First-principles data

| formula | case | method | remark | mean effective coordination number of In | mean bond length of In [Å] | mean Bader charge of In [e] | shortest distance from In to In [Å] | shortest distance from In to O vacancy [Å] | mean change in the bond vectors far from the dopants [Å] |
|---|---|---|---|---|---|---|---|---|---|
| a free-standing (001) film of 6 cation layers cut from polar orthorhombic (Pca21) Hf0.5Zr0.5O2 | polar axis c, Hf and Zr in alternate planes, 1×2 cell, with 2 × (OH⁻ added on the positive face and H⁺ added on the negative face), doped with 2 In for Hf and 1 O vacancy per 53 Å² cell, dopants in the outermost cation layer at the polarization's negative face | r²SCAN+rVV10 | not checked against measurements; includes a lasting rearrangement of the host | 4.9 | 2.115 | 1.92 | 3.69 | 2.46 | 0.01 |
| polar o-phase (Pca21) HfO2 (100) film with 6 layers of metal ions and vacuum on both sides | polar axis c, 1×2 cell, bare, doped with 2 In for Hf and 1 O vacancy per 51 Å² cell, dopants in the outermost cation layer | r²SCAN+rVV10 | not checked against measurements; the doped film is only metastable | 4.2 | 2.066 | 1.88 | 3.61 | 2.43 | 0.01 |